First-principles data

Within LAK on r2SCAN geometries, InGaZnO₄ (R3m) containing 1.4×10²¹ cm⁻³ of Lu_Ga defects (11.1% of Ga sites) (crystal with Ga and Zn in separate layers, periodic array of neutral dopants, at the undoped r2SCAN lattice, no spin-orbit coupling) (remark: not checked against measurements) is found to have a dopant scattering potential for electrons (rms matrix element times cell volume, between states 0.73 Å⁻¹ apart and 1.51 eV from the band edge) of 45 eV Å³.
GaAs (F-43m) with Zr on 6.25% of the Ga sites (1.4×10²¹ cm⁻³) (periodic array of neutral dopants, at the undoped r2SCAN lattice, no spin-orbit coupling) was studied in r²SCAN (remark: not checked against measurements), where its dopant scattering potential for electrons (rms matrix element times cell volume, between states 1.11 Å⁻¹ apart and 0.41 eV from the band edge) equals 71 eV Å³.
4H-SiC:Pb (P63mc, 1.56% of C sites, [Pb] = 7.6×10²⁰ cm⁻³) (periodic array of neutral dopants, site beside 4 Si (hexagonal), at the undoped r2SCAN lattice, site symmetry 3m, no spin-orbit coupling) was studied in HSE06 on r2SCAN geometries (remark: not checked against measurements; another form is close in energy, and other methods may prefer it), where its dopant scattering potential for electrons (rms matrix element times cell volume, between states 1.18 Å⁻¹ apart and 0.00 eV from the band edge) equals 100 eV Å³.
C-doped Si₃Ge (P-4m2, 1.04% of Si sites substituted, 3.8×10²⁰ cm⁻³) (ordered alloy, periodic array of neutral dopants, site beside 4 Si, at the undoped r2SCAN lattice, site symmetry -42m, no spin-orbit coupling) was studied in LAK on r2SCAN geometries (remark: not checked against measurements; another form is close in energy, and other methods may prefer it), where its dopant scattering potential for electrons (rms matrix element times cell volume, between states 0.57 Å⁻¹ apart and 0.21 eV from the band edge) equals 63 eV Å³.
Within r²SCAN, Ia-3 In₂O₃ with 4.8×10²⁰ La atoms/cm³ occupying 1.56% of the In positions (periodic array of neutral dopants, site beside 6 O, at the undoped r2SCAN lattice, site symmetry 2, no spin-orbit coupling) (remark: not checked against measurements; another form is close in energy, and other methods may prefer it) is found to have a dopant scattering potential for electrons (rms matrix element times cell volume, between states 0.54 Å⁻¹ apart and 0.99 eV from the band edge) of 52 eV Å³.
Within HSE06 on r2SCAN geometries, GaN (P63mc) at a doping level of 1.2×10²¹ cm⁻³ (2.78% substitution of N by Cl) (periodic array of neutral dopants, at the undoped r2SCAN lattice, no spin-orbit coupling) (remark: not checked against measurements) is found to have a dopant scattering potential for electrons (rms matrix element times cell volume, between states 0.61 Å⁻¹ apart and 1.21 eV from the band edge) of 110 eV Å³.
α-Ga₂O₃:Nb (R-3c) with Nb_Ga on 6.25% of Ga sites, 2.6×10²¹ cm⁻³ (periodic array of neutral dopants, at the undoped r2SCAN lattice, no spin-orbit coupling) was studied in TASK on r2SCAN geometries (remark: not checked against measurements), where its dopant scattering potential for electrons (rms matrix element times cell volume, between states 0.86 Å⁻¹ apart and 1.91 eV from the band edge) equals 21 eV Å³.
Within LAK on r2SCAN geometries, InGaZnO₄ (R3m) containing 1.4×10²¹ cm⁻³ of Y_In defects (11.1% of In sites) (crystal with Ga and Zn in separate layers, periodic array of neutral dopants, at the undoped r2SCAN lattice, no spin-orbit coupling) (remark: not checked against measurements) is found to have a dopant scattering potential for electrons (rms matrix element times cell volume, between states 0.73 Å⁻¹ apart and 1.51 eV from the band edge) of 26 eV Å³.
Within r2SCAN on r2SCAN+rVV10 geometries, Br_Se-substituted γ-InSe (R3m) at an Br fraction of 3.12% on the Se site, 5.3×10²⁰ cm⁻³ (bulk layered crystal, periodic array of neutral dopants, site beside 3 In (in its layer's upper half, along z), at the undoped r2SCAN+rVV10 lattice, site symmetry 3m, no spin-orbit coupling) (remark: not checked against measurements; another form is close in energy, and other methods may prefer it) is found to have a dopant scattering potential for electrons (rms matrix element times cell volume, between states 0.94 Å⁻¹ apart and 0.76 eV from the band edge) of 56 eV Å³.
Ia-3 In₂O₃ with 9.5×10²⁰ P atoms/cm³ occupying 3.12% of the In positions (periodic array of neutral dopants, site beside 6 O, at the undoped r2SCAN lattice, site symmetry 2, no spin-orbit coupling) was studied in HSE06 on r2SCAN geometries (remark: not checked against measurements), where its dopant scattering potential for electrons (rms matrix element times cell volume, between states 0.62 Å⁻¹ apart and 1.21 eV from the band edge) equals 8 eV Å³.
GaN (space group P63mc) with 1.39% Cl occupancy of the N sites (6.1×10²⁰ Cl atoms per cm³) (periodic array of neutral dopants, at the undoped r2SCAN lattice, no spin-orbit coupling) was studied in LAK on r2SCAN geometries (remark: not checked against measurements), where its dopant scattering potential for electrons (rms matrix element times cell volume, between states 0.40 Å⁻¹ apart and 0.65 eV from the band edge) equals 160 eV Å³.
InAlP₂ (P-4m2) with Se replacing 6.25% of the P atoms, i.e. 1.4×10²¹ Se atoms per cm³ (ordered alloy, periodic array of neutral dopants, at the undoped r2SCAN lattice, no spin-orbit coupling) was studied in HSE06 on r2SCAN geometries (remark: not checked against measurements), where its dopant scattering potential for electrons (rms matrix element times cell volume, between states 1.11 Å⁻¹ apart and 0.14 eV from the band edge) equals 77 eV Å³.
heavily doped AlP (F-43m) with 1.56% substitution of P by Te ([Te] = 3.8×10²⁰ cm⁻³) (periodic array of neutral dopants, at the undoped r2SCAN lattice, no spin-orbit coupling) was studied in TASK on r2SCAN geometries (remark: not checked against measurements), where its dopant scattering potential for electrons (rms matrix element times cell volume, between states 1.15 Å⁻¹ apart and 0.00 eV from the band edge) equals 130 eV Å³.
Within HSE06 on r2SCAN geometries, Zn₂SnO₄ (P₄₁₂₂) with 12.5% Sb substitution for Sn (1.5×10²¹ cm⁻³) (periodic array of neutral dopants, at the undoped r2SCAN lattice, no spin-orbit coupling) (remark: not checked against measurements) is found to have a dopant scattering potential for electrons (rms matrix element times cell volume, between states 0.81 Å⁻¹ apart and 1.69 eV from the band edge) of 76 eV Å³.
ZnO (P63mc) at a doping level of 1.2×10²¹ cm⁻³ (2.78% substitution of Zn by P) (periodic array of neutral dopants, at the undoped r2SCAN lattice, site symmetry m, no spin-orbit coupling) was studied in LAK on r2SCAN geometries (remark: not checked against measurements; another form is close in energy, and other methods may prefer it), where its dopant scattering potential for electrons (rms matrix element times cell volume, between states 0.60 Å⁻¹ apart and 1.05 eV from the band edge) equals 140 eV Å³.